DFT results

Calculations on P on Ge's site in MgGeP2 (I-42d) with r²SCAN with HSE06 band edges yield a zero-phonon line for hole capture in charge state 0 of 1.75 eV, a relaxation energy for hole capture in charge state 0 of 0.38 eV, a mean phonon energy E_ph for capture of a hole by the 0 charge state of 29 meV, a lower-bound Huang-Rhys factor for capture of a hole by the defect with charge 0 of 13.2, a classical energy barrier for hole capture by multiphonon emission at charge 0 of 1.24 eV and a luminescence peak if a centre of charge 0 captures a hole radiatively of 1.37 eV.
Calculations on H at an interstitial site in InGa2As3 (Cc) with r²SCAN+rVV10 with HSE06 band edges yield a (+/-) CTL above the VBM of 0.79 eV and a (+/-) CTL below the CBM of 0.22 eV.